First-principles data

## β-Si3N4 [P63/m], interstitial Pt, charge -1, spin 1/2, about C3h symmetry, nucleus: Pt with 9 N at 2.55 to 2.93 Å and 3 Si at 2.58 Å, part of the defect and with the most spin
DD-PBE0 on HSE06 geometries results
remark: transition-metal guests' couplings missed their lab check; this charge is never the stable one; much of the isotropic part may be the PAW potential's error; the orbital term is left out, and may be large
isotropic ¹⁹⁵Pt hyperfine coupling a: 26348 MHz